Calculated properties

## Al(110) substrate with a pseudomorphic Ti coating
rev-vdW-DF2 results
remark: the same calculation in r2SCAN+rVV10 missed its lab check on wetting
ΔE per atom for adding monolayer 1 from unstrained bulk metal (< 0 for wetting): 0.43 eV
layer-resolved formation energy per atom, ML 2, relative to unstrained bulk metal: -0.13 eV
layer-resolved formation energy per atom, ML 3, relative to unstrained bulk metal: 0.03 eV
energy per unit area to cover the bare substrate with one monolayer taken from the bulk metal: 0.60 J m⁻²
mean adatom binding energy in the first ML, gas-phase atom reference (positive = bound): 4.95 eV
overlayer-to-subsurface energy difference per atom, E_sub − E_surf, for the first ML capped by one substrate layer: -1.11 eV

## Au(111) substrate with a pseudomorphic Zn coating
RPBE results
remark: the same calculation in r2SCAN+rVV10 missed its lab check on wetting
ΔE per atom for adding monolayer 1 from unstrained bulk metal (< 0 for wetting): -0.05 eV
layer-resolved formation energy per atom, ML 2, relative to unstrained bulk metal: -0.03 eV
layer-resolved formation energy per atom, ML 3, relative to unstrained bulk metal: -0.02 eV
energy per unit area to cover the bare substrate with one monolayer taken from the bulk metal: -0.11 J m⁻²
mean adatom binding energy in the first ML, gas-phase atom reference (positive = bound): 0.79 eV
overlayer-to-subsurface energy difference per atom, E_sub − E_surf, for the first ML capped by one substrate layer: -0.31 eV

## Al(110) substrate with a pseudomorphic Re coating
PBEsol results
remark: the same calculation in r2SCAN+rVV10 missed its lab check on wetting
ΔE per atom for adding monolayer 1 from unstrained bulk metal (< 0 for wetting): 1.36 eV
layer-resolved formation energy per atom, ML 2, relative to unstrained bulk metal: 0.34 eV
layer-resolved formation energy per atom, ML 3, relative to unstrained bulk metal: -0.19 eV
energy per unit area to cover the bare substrate with one monolayer taken from the bulk metal: 1.91 J m⁻²
mean adatom binding energy in the first ML, gas-phase atom reference (positive = bound): 7.43 eV
overlayer-to-subsurface energy difference per atom, E_sub − E_surf, for the first ML capped by one substrate layer: -1.35 eV

## Ag(111) substrate with a pseudomorphic Re coating
PBEsol results
remark: the same calculation in r2SCAN+rVV10 missed its lab check on wetting
ΔE per atom for adding monolayer 1 from unstrained bulk metal (< 0 for wetting): 2.16 eV
layer-resolved formation energy per atom, ML 2, relative to unstrained bulk metal: -0.73 eV
layer-resolved formation energy per atom, ML 3, relative to unstrained bulk metal: 0.44 eV
energy per unit area to cover the bare substrate with one monolayer taken from the bulk metal: 4.85 J m⁻²
mean adatom binding energy in the first ML, gas-phase atom reference (positive = bound): 6.63 eV
overlayer-to-subsurface energy difference per atom, E_sub − E_surf, for the first ML capped by one substrate layer: -0.46 eV

## Os(0001) substrate with a pseudomorphic Mo coating
rev-vdW-DF2 results
remark: the same calculation in r2SCAN+rVV10 missed its lab check on wetting
ΔE per atom for adding monolayer 1 from unstrained bulk metal (< 0 for wetting): 0.01 eV
layer-resolved formation energy per atom, ML 2, relative to unstrained bulk metal: 0.32 eV
layer-resolved formation energy per atom, ML 3, relative to unstrained bulk metal: 0.36 eV
energy per unit area to cover the bare substrate with one monolayer taken from the bulk metal: 0.01 J m⁻²
mean adatom binding energy in the first ML, gas-phase atom reference (positive = bound): 6.75 eV
overlayer-to-subsurface energy difference per atom, E_sub − E_surf, for the first ML capped by one substrate layer: -0.13 eV

## Rh(110) substrate with a pseudomorphic Pd coating
RPBE results
remark: the same calculation in r2SCAN+rVV10 missed its lab check on wetting; this method wrongly makes the bulk metal magnetic
ΔE per atom for adding monolayer 1 from unstrained bulk metal (< 0 for wetting): -0.36 eV
layer-resolved formation energy per atom, ML 2, relative to unstrained bulk metal: -0.06 eV
layer-resolved formation energy per atom, ML 3, relative to unstrained bulk metal: 0.06 eV
energy per unit area to cover the bare substrate with one monolayer taken from the bulk metal: -0.55 J m⁻²

## Cu(110) substrate with a pseudomorphic Ir coating
PBEsol results
remark: the same calculation in r2SCAN+rVV10 missed its lab check on wetting
ΔE per atom for adding monolayer 1 from unstrained bulk metal (< 0 for wetting): 1.12 eV
layer-resolved formation energy per atom, ML 2, relative to unstrained bulk metal: 0.07 eV
layer-resolved formation energy per atom, ML 3, relative to unstrained bulk metal: 0.52 eV
energy per unit area to cover the bare substrate with one monolayer taken from the bulk metal: 2.00 J m⁻²
mean adatom binding energy in the first ML, gas-phase atom reference (positive = bound): 7.25 eV
overlayer-to-subsurface energy difference per atom, E_sub − E_surf, for the first ML capped by one substrate layer: -0.65 eV

## V(100) substrate with a pseudomorphic Rh coating
rev-vdW-DF2 results
remark: the same calculation in r2SCAN+rVV10 missed its lab check on wetting
ΔE per atom for adding monolayer 1 from unstrained bulk metal (< 0 for wetting): -1.18 eV
layer-resolved formation energy per atom, ML 2, relative to unstrained bulk metal: 0.84 eV
layer-resolved formation energy per atom, ML 3, relative to unstrained bulk metal: 0.09 eV
energy per unit area to cover the bare substrate with one monolayer taken from the bulk metal: -2.13 J m⁻²
mean adatom binding energy in the first ML, gas-phase atom reference (positive = bound): 7.29 eV
overlayer-to-subsurface energy difference per atom, E_sub − E_surf, for the first ML capped by one substrate layer: 0.57 eV

## Au(100) substrate with a pseudomorphic Ru coating
PBEsol results
remark: the same calculation in r2SCAN+rVV10 missed its lab check on wetting
ΔE per atom for adding monolayer 1 from unstrained bulk metal (< 0 for wetting): 2.12 eV
layer-resolved formation energy per atom, ML 2, relative to unstrained bulk metal: -0.41 eV
layer-resolved formation energy per atom, ML 3, relative to unstrained bulk metal: 0.85 eV
energy per unit area to cover the bare substrate with one monolayer taken from the bulk metal: 4.07 J m⁻²
mean adatom binding energy in the first ML, gas-phase atom reference (positive = bound): 5.65 eV
overlayer-to-subsurface energy difference per atom, E_sub − E_surf, for the first ML capped by one substrate layer: -0.90 eV

## pseudomorphic Co on Mo(100)
rev-vdW-DF2 results
remark: the same calculation in r2SCAN+rVV10 missed its lab check on wetting
ΔE per atom for adding monolayer 1 from unstrained bulk metal (< 0 for wetting): -0.30 eV
layer-resolved formation energy per atom, ML 2, relative to unstrained bulk metal: 0.28 eV
layer-resolved formation energy per atom, ML 3, relative to unstrained bulk metal: 0.23 eV
energy per unit area to cover the bare substrate with one monolayer taken from the bulk metal: -0.49 J m⁻²
mean adatom binding energy in the first ML, gas-phase atom reference (positive = bound): 5.47 eV
overlayer-to-subsurface energy difference per atom, E_sub − E_surf, for the first ML capped by one substrate layer: 0.59 eV

## pseudomorphic Fe on fcc Co(111)
rev-vdW-DF2 results
remark: the same calculation in r2SCAN+rVV10 missed its lab check on wetting; a layer relaxed to another structure in this method
ΔE per atom for adding monolayer 1 from unstrained bulk metal (< 0 for wetting): 0.20 eV
layer-resolved formation energy per atom, ML 2, relative to unstrained bulk metal: 0.12 eV
energy per unit area to cover the bare substrate with one monolayer taken from the bulk metal: 0.62 J m⁻²
mean adatom binding energy in the first ML, gas-phase atom reference (positive = bound): 4.83 eV
overlayer-to-subsurface energy difference per atom, E_sub − E_surf, for the first ML capped by one substrate layer: -0.06 eV

## Pd(100) substrate with a pseudomorphic Cu coating
PBEsol results
remark: the same calculation in r2SCAN+rVV10 missed its lab check on wetting
ΔE per atom for adding monolayer 1 from unstrained bulk metal (< 0 for wetting): -0.16 eV
layer-resolved formation energy per atom, ML 2, relative to unstrained bulk metal: 0.00 eV
layer-resolved formation energy per atom, ML 3, relative to unstrained bulk metal: 0.02 eV
energy per unit area to cover the bare substrate with one monolayer taken from the bulk metal: -0.33 J m⁻²
mean adatom binding energy in the first ML, gas-phase atom reference (positive = bound): 4.23 eV
overlayer-to-subsurface energy difference per atom, E_sub − E_surf, for the first ML capped by one substrate layer: -0.08 eV

## Ir(110) substrate with a pseudomorphic Os coating
PBEsol results
remark: the same calculation in r2SCAN+rVV10 missed its lab check on wetting
ΔE per atom for adding monolayer 1 from unstrained bulk metal (< 0 for wetting): 0.44 eV
layer-resolved formation energy per atom, ML 2, relative to unstrained bulk metal: 0.05 eV
layer-resolved formation energy per atom, ML 3, relative to unstrained bulk metal: 0.14 eV
energy per unit area to cover the bare substrate with one monolayer taken from the bulk metal: 0.68 J m⁻²
mean adatom binding energy in the first ML, gas-phase atom reference (positive = bound): 9.02 eV
overlayer-to-subsurface energy difference per atom, E_sub − E_surf, for the first ML capped by one substrate layer: -0.41 eV

## pseudomorphic Zn on TiN(111), with a full layer of O in the places of the next N
r²SCAN+rVV10 results
remark: this method missed its lab check on wetting; an idealized termination
ΔE per atom for adding monolayer 1 from unstrained bulk metal (< 0 for wetting): 0.38 eV
layer-resolved formation energy per atom, ML 2, relative to unstrained bulk metal: 0.19 eV
layer-resolved formation energy per atom, ML 3, relative to unstrained bulk metal: 0.10 eV
energy per unit area to cover the bare substrate with one monolayer taken from the bulk metal: 0.80 J m⁻²
mean adatom binding energy in the first ML, gas-phase atom reference (positive = bound): 1.30 eV

## coherently strained Ru film on clean Ta-terminated θ-TaN(0001)
r²SCAN+rVV10 results
remark: this method missed its lab check on wetting; the slab's magnetism may be an artefact
ΔE per atom for adding monolayer 1 from unstrained bulk metal (< 0 for wetting): -0.38 eV
layer-resolved formation energy per atom, ML 2, relative to unstrained bulk metal: 0.70 eV
layer-resolved formation energy per atom, ML 3, relative to unstrained bulk metal: 0.32 eV
energy per unit area to cover the bare substrate with one monolayer taken from the bulk metal: -0.82 J m⁻²
mean adatom binding energy in the first ML, gas-phase atom reference (positive = bound): 7.05 eV

## Pt(100) substrate with a pseudomorphic Co coating
PBEsol results
remark: the same calculation in r2SCAN+rVV10 missed its lab check on wetting
ΔE per atom for adding monolayer 1 from unstrained bulk metal (< 0 for wetting): 0.29 eV
layer-resolved formation energy per atom, ML 2, relative to unstrained bulk metal: 0.07 eV
layer-resolved formation energy per atom, ML 3, relative to unstrained bulk metal: 0.15 eV
energy per unit area to cover the bare substrate with one monolayer taken from the bulk metal: 0.60 J m⁻²
mean adatom binding energy in the first ML, gas-phase atom reference (positive = bound): 5.53 eV
overlayer-to-subsurface energy difference per atom, E_sub − E_surf, for the first ML capped by one substrate layer: -0.61 eV